Compound  Case  Method  Remark  Result
SiH3CH3(a) → SiH2CH3(a) + H(a) on Si-terminated Mo3Si(110) predosed to a coverage of 11.1 C atoms/nm²  slab cell with a surface area of 1.35 nm²  harmonic transition-state theory on RPBE//rev-vdW-DF2  the surface itself rearranges; the layer rearranges into a lower form than its reference; the layer has a lower arrangement that the search missed; counts from the reactant's rearranged layer; may include a further rebuilding of the surface  log10 of the backward rate constant in s⁻¹ (300 °C, per site at unit coverages) 1.0
reaction Al(CH3CH(CH2)CH3)(EtCp)* → Al(EtCp)* + CH3CH(CH2)CH3* on Al-terminated Ni2Al3(10-11)  -  harmonic transition-state theory on r²SCAN+rVV10//rev-vdW-DF2  the same calculation in rev-vdW-DF2 missed its lab check on barriers  log10 of the backward rate constant in s⁻¹ (300 °C, per site at unit coverages) 4.0
the reaction CH3CH2I* → CH2CH2I* + H* on Rh(111) precovered with 5.0 I per nm²  1.01 nm² cell  harmonic transition-state theory on RPBE//rev-vdW-DF2  an adsorbed state may be short-lived  log10 of the backward rate constant in s⁻¹ (300 °C, per site at unit coverages) 9.3
reaction Si2H6* + F* → SiH3SiH2* + HF* on Si-terminated IrSi(011) (axes b < a < c) precovered with 5.1 F per nm²  slab cell with a surface area of 1.57 nm²  harmonic transition-state theory on r²SCAN+rVV10//rev-vdW-DF2  the same calculation in rev-vdW-DF2 missed its lab check on clean surfaces' barriers; a bond is so stretched that an adsorbate may be little more than its pieces; the barrier may be too high, as the path starts above the reactants' lowest state; the saddle has no imaginary mode on a rigid slab; DFT didn't follow the whole path  log10 of the backward rate constant in s⁻¹ (300 °C, per site at unit coverages) -8.6
reaction dmap* → CH3N(CH3)CH2C(CH3)O* + H* on Ni-terminated δ-Ni2Si(100) (axes b < a < c) precovered with 15.3 Si per nm²  1.05 nm² cell, dmap: 1-dimethylamino-2-propoxide  harmonic transition-state theory on rev-vdW-DF2  this method missed its lab check on clean surfaces' barriers; the surface itself rearranges; a structure isn't fully relaxed  log10 of the backward rate constant in s⁻¹ (300 °C, per site at unit coverages) -2.1
the reaction MoCp2* → Mo(cyclo[CCHCHCHCH])(Cp)* + H* on Si-terminated hexagonal MoSi2(10-11)  -  harmonic transition-state theory on r²SCAN+rVV10//rev-vdW-DF2  the same calculation in rev-vdW-DF2 missed its lab check on barriers; a lower path, on which other bonds change too, may exist; a much lower path may exist  log10 of the backward rate constant in s⁻¹ (300 °C, per site at unit coverages) -4.2
cleavage of COH* into OH* and C* on Al/Cu-terminated θ-CuAl2(101)  -  harmonic transition-state theory on r²SCAN+rVV10//rev-vdW-DF2  the same calculation in rev-vdW-DF2 missed its lab check on barriers; the surface itself rearranges; a lower minimum than the products' lies just after the saddle  log10 of the backward rate constant in s⁻¹ (300 °C, per site at unit coverages) -3.8
the reaction Si2H6* → 2 SiH3* on Ni/Si-terminated NiSi(111) precovered with 1.9 Me-amd per nm²  1.54 nm² cell, Me-amd: N,N'-dimethylacetamidinate  harmonic transition-state theory on RPBE//rev-vdW-DF2  the layer rearranges into a higher form than its reference, and a lower one may exist; the search may have missed a lower arrangement of the layer; the barrier may be far too high, as the top wasn't joined to the reactant; getting through the layer probably has a higher barrier; no saddle, as the path falls straight to the products  log10 of the backward rate constant in s⁻¹ (300 °C, per site at unit coverages) -13.2
splitting of H2* into 2 H* on Si-terminated tetragonal WSi2(112) with O precoverage of 12.1 per nm²  slab cell with a surface area of 1.24 nm²  harmonic transition-state theory on rev-vdW-DF2  this method missed its lab check on clean surfaces' barriers; the surface itself rearranges; the layer rearranges into a higher form than its reference, and a lower one may exist; the barrier may be too high, as the path starts above the reactants' lowest state; may include a further rebuilding of the surface; the products may have a lower form, or attract  log10 of the backward rate constant in s⁻¹ (300 °C, per site at unit coverages) 4.5
reaction Al(CH3)* → Al* + CH3* on Al/Rh-terminated RhAl(110) precovered with 5.9 Al(CH3) per nm²  slab cell with a surface area of 1.01 nm²  harmonic transition-state theory on rev-vdW-DF2  this method missed its lab check on clean surfaces' barriers; the layer rearranges into a higher form than its reference, and a lower one may exist; the barrier may be too high, as the path starts above the reactants' lowest state; the saddle has no imaginary mode on a rigid slab  log10 of the backward rate constant in s⁻¹ (300 °C, per site at unit coverages) 11.0
reaction Ru(cymene)* → Ru(cyclo[C(C(CH3)2)CHCHC(CH3)CHCH])* + H* on Ru(10-11)  cymene: p-cymene  harmonic transition-state theory on rev-vdW-DF2  this method missed its lab check on barriers; an adsorbate's ring lies on the surface, and has nearly left its metal  log10 of the backward rate constant in s⁻¹ (300 °C, per site at unit coverages) 0.2
oxygen loss from adsorbed HCOOH (HCOOH* → CHOH* + O*) on the Ir(111) slab carrying 1.9 preadsorbed C5H4Me groups per nm²  slab cell with a surface area of 1.61 nm²  harmonic transition-state theory on RPBE//rev-vdW-DF2  -  log10 of the backward rate constant in s⁻¹ (300 °C, per site at unit coverages) 7.3
the reaction SiH2I2* → SiHI2* + H* on Co/Si-terminated CoSi(100) precovered with 1.9 (Cp) per nm²  1.56 nm² cell  harmonic transition-state theory on RPBE//rev-vdW-DF2  -  log10 of the backward rate constant in s⁻¹ (300 °C, per site at unit coverages) 9.6; log10 of the reaction probability per collision from the gas (300 °C, if the layer doesn't block it) 0.0
elementary step H2O2_ad → 2 OH_ad on Mo(110) with an O precoverage of 10.7 × 10¹⁴ atoms/cm²  slab cell with a surface area of 1.12 nm²  harmonic transition-state theory on r²SCAN+rVV10//rev-vdW-DF2  the same calculation in rev-vdW-DF2 missed its lab check on clean surfaces' barriers; the layer has a lower arrangement that the search missed; no saddle, as the path falls straight to the products  log10 of the backward rate constant in s⁻¹ (300 °C, per site at unit coverages) -34.0
reaction Ta((CH3)3CN)(N(CH3)2)3(NH3)* → Ta((CH3)3CN)(HN(CH3)2)(N(CH3)2)2(NH2)* on N-terminated ε-TaN(10-11)  -  harmonic transition-state theory on optB88-vdW//rev-vdW-DF2  the same calculation in rev-vdW-DF2 missed its lab check on barriers; further bonds break past the saddle  log10 of the backward rate constant in s⁻¹ (300 °C) 1.3
surface step Si3H8* + Br* → SiH3SiH2SiH2* + HBr* on the Si/Ti-terminated (131) surface of C54 TiSi2, indexed with a < b < c  -  harmonic transition-state theory on optB88-vdW//rev-vdW-DF2  the same calculation in rev-vdW-DF2 missed its lab check on barriers; a bond is so stretched that an adsorbate may be little more than its pieces; the saddle has no imaginary mode on a rigid slab; close to its periodic image, so may depend on the cell's size  log10 of the backward rate constant in s⁻¹ (300 °C, per site at unit coverages) 2.3